Calculated properties

r2SCAN+rVV10 run on GeH4 adsorbate on the clean (111) surface of rhodium, coverage 1.01 per nm², reacted: split into GeH (on Rh) and 3 × H (on Rh), 3 Ge-H bonds opened finished: shortest Ge_ads–Rh_surf bond distance = 2.36 angstrom, shortest H_ads–Rh_surf bond distance = 1.77 angstrom